DFT results

Formula; Symmetry; System; Functional; Substitution energy E_sub [eV]
layered perovskite distrontium ruthenate; I4/mmm; P dopant on an O site (next to 1 Ru), 1 out of 20; r²SCAN; 5.5
Ca₄N₈TaZr₃; R-3m; P dopant on a N site (next to 3 Ca and 3 Zr), 1 out of 16; HSE06; 2.8